{"formula": "CoPt", "sg": "I41/amd", "case": "temperature: 600", "xc": "PET-OMat, anharmonic (SCPH), on a structure that the potential relaxed and DFT didn't", "minimum static SCPH frequency in the supercell at 600 K with a machine-learning interatomic potential [1/cm]": 30, "lowest cell-doubling ω_static (SCPH, 600 K, MLIP) [1/cm]": 64, "static frequency of the lowest Γ-point optical phonon at 600 K from SCPH with a machine-learned potential [1/cm]": 121, "anharmonicity measure σ including zero-point motion at 600 K from SCPH with a machine-learned potential": 0.32, "mean atomic volume at 600 K by SCPH with a machine-learned force field (MLFF) [Å3/atom]": 13.80, "vibrational free energy at 600 K from SCPH with a machine-learned potential [meV atom⁻¹]": -173.8}
{"formula": "Ag4AsTe4I", "sg": "I-4", "case": "temperature: 600", "xc": "PET-MAD, anharmonic (SCPH), on a structure that the potential relaxed and DFT didn't", "minimum static SCPH frequency in the supercell at 600 K with a machine-learning interatomic potential [1/cm]": 13, "lowest cell-doubling ω_static (SCPH, 600 K, MLIP) [1/cm]": 13, "static frequency of the lowest Γ-point optical phonon at 600 K from SCPH with a machine-learned potential [1/cm]": 29, "static frequency of the lowest Γ-point optical phonon, if polar, at 600 K from SCPH with a machine-learned potential [1/cm]": 29, "anharmonicity measure σ including zero-point motion at 600 K from SCPH with a machine-learned potential": 0.51, "mean atomic volume at 600 K by SCPH with a machine-learned force field (MLFF) [Å3/atom]": 31.19}